First-principles data

compound, space group, case, theory, remark, energy of formation [eV]
AlAu2Y3, P4/mmm, "neutral Al-on-Au antisite (AlAu), 24-atom cell, from the pure elements", PET-OMAD-S (machine-learned potential), -, 1.0
CaPd2Sn, Pmmn, "neutral Pd-on-Sn antisite, 32-atom cell, from the pure elements", optB88-vdW, doubtful: it includes the strain energy of another functional's geometry, 0.9
RuGa, P4/mmm, "neutral Ga vacancy, under -1.5% of biaxial strain in the (001) plane, 32-atom cell, Ga-rich", PET-MAD-S 1.6 (machine-learned potential), -, 3.4
ordered Hf0.2Zr0.8Se1.4Te0.6, P3m1, "neutral Zr vacancy (VZr) (site 4 of 4), 45-atom cell, from the pure elements", HSE06+D3(BJ), doubtful: it includes the strain energy of another functional's geometry, 9.1
ordered Si0.5Ge0.25Sn0.25, P3m1, "neutral Sn vacancy (VSn) (next to 4 Si), 36-atom cell, from the pure elements", OFR2, doubtful: it includes the strain energy of another functional's geometry, 2.9
AlCu4Sr2Ge3, P-4m2, "neutral Cu vacancy (VCu) (site 2 of 3), 30-atom cell, from the pure elements", r²SCAN+SOC, doubtful: it includes the strain energy of another functional's geometry, 1.1
SnHfGe2O8, Imm2, "neutral Hf-on-Ge antisite (HfGe) (site 1 of 2), 36-atom cell, from the pure elements", r2SCAN meta-GGA, doubtful, -5.9
HgSnSe2, R3m, "neutral Se vacancy (VSe) (next to 3 Hg), 28-atom cell, from the pure elements", rev-vdW-DF2, -, 1.2
Rb2AgPS4, P-1, "neutral Rb vacancy (7-fold site), 32-atom cell, from the pure elements", optB88-vdW, doubtful: it includes the strain energy of another functional's geometry, 4.0
In2PdRh3Y2, P3m1, "neutral Pd-on-Rh antisite (PdRh) (next to 3 In, 1 Pd, 3 Rh and 4 Y), 32-atom cell, from the pure elements", DFT (PBEsol), -, -0.5
ordered Ga1.25Al0.75NP, Pm, "neutral P vacancy (VP) (site 3 of 4), 32-atom cell, from the pure elements", HSE06 hybrid DFT, doubtful: it includes the strain energy of another functional's geometry, 2.3
ordered ZrBr2.5Cl0.5, Amm2, "neutral Zr self-interstitial (Zr_i), 32-atom cell, from the pure elements", r²SCAN+D3(BJ), -, 2.0
In5CoHf, P4/mmm, "neutral In vacancy (VIn) (12-fold site), 28-atom cell, from the pure elements", MACE-MPA-0 (machine-learned potential), -, 0.5
magnesium oxalate, P21/c, "neutral Cu in an interstitial position (Cu_i), 28-atom cell, from the pure elements", MACE-MPA-0 (machine-learned potential), -, 2.9
monoclinic tungsten diphosphide, -, "neutral C in an interstitial position (C_i), 36-atom cell, W-rich", PET-OMat-S (machine-learned potential), -, 3.2
AuPd14Zr, P4/mmm, "neutral Pd vacancy (VPd) (site 2 of 5), 32-atom cell, from the pure elements", MACE-MPA-0 (machine-learned potential), -, 0.9
MnZnY2O6, C2/m, "neutral O self-interstitial (O_i), 40-atom cell, from the pure elements", HSE06 hybrid DFT, doubtful: it includes the strain energy of another functional's geometry, 3.6
AlPdIrZr, F-43m, "neutral Zr-on-Pd antisite (ZrPd), 32-atom cell, from the pure elements", r²SCAN+rVV10, doubtful: it includes the strain energy of another functional's geometry, 1.2
MgRh2BiO6, R3, "neutral Rh-on-Bi antisite, 40-atom cell, from the pure elements", HSE06 hybrid DFT, doubtful: it includes the strain energy of another functional's geometry, 0.5
Mn3K2S4, P2/c, "neutral H in an interstitial position (H_i), 36-atom cell, from the pure elements", PET-OMat-S (machine-learned potential), not the ground state, 0.4
CoMo15, Pm-3m, "neutral Mo vacancy (VMo) (site 4 of 4), 32-atom cell, Mo-rich", r2SCAN meta-GGA, doubtful, 2.9
SnLa4PTe2, P2/m, "neutral Sn-on-La antisite (SnLa) (next to 1 P, 2 Sn and 3 Te), 32-atom cell, from the pure elements", SOGGA, doubtful: it includes the strain energy of another functional's geometry, 2.5
Ga4N3P, Pmn21, "neutral Li interstitial, 32-atom cell, from the pure elements", DFT (PBEsol), -, 1.3
Zn9Ag2Ca, C2/m, "neutral Zn vacancy (VZn) (site 2 of 3), 36-atom cell, from the pure elements", DFT (PBEsol), -, 0.8
Ba4PtAg2, P-1, "neutral Ag vacancy, 35-atom cell, from the pure elements", r2SCAN meta-GGA, -, 0.6
NbCo3Ni3Al, Amm2, "neutral Co vacancy (site 2 of 2), 32-atom cell, from the pure elements", r2SCAN meta-GGA, doubtful: it includes the strain energy of another functional's geometry, 1.4
Al6Ga3Zn2, R-3m, "neutral Ga vacancy (VGa) (site 1 of 2), 44-atom cell, from the pure elements", DFT (PBEsol), -, 0.5
Mn2GeI6, P-31m, "neutral Cu in an interstitial position (Cu_i), 27-atom cell, from the pure elements", HSE06 hybrid DFT, not the ground state; doubtful: it includes the strain energy of another functional's geometry, 2.2
NbMo4Pt2Cu, P-4m2, "neutral Nb-on-Pt antisite, 32-atom cell, from the pure elements", AM05, doubtful: it includes the strain energy of another functional's geometry, 1.0
Ca2AsI, R-3m, "neutral F interstitial, 28-atom cell, from the pure elements", DFT (PBEsol), -, -2.9
ordered PtNi3Ge1.5Si2.5, Pm, "neutral Si vacancy (VSi) (site 4 of 5), 32-atom cell, from the pure elements", AM05, doubtful: it includes the strain energy of another functional's geometry, 2.4
Al7P5As2, Cm, "neutral P-on-Al antisite (PAl) (site 2 of 7), 42-atom cell, from the pure elements", PBEsol+D3(BJ), doubtful: it includes the strain energy of another functional's geometry, 2.6